With r2SCANh, we obtain for SrO2 [I4/mmm] (-1% uniaxial strain along [100]) a calculated direct band gap of 4.308 eV.

Calculations on Ta$_2$Ti$_3$Si$_4$ [P2$_1$/c] (on the lattice of Zr2Ti3Si4) with DFT-HSE06 yield a calculated band gap E$_g$ of 0.00 eV.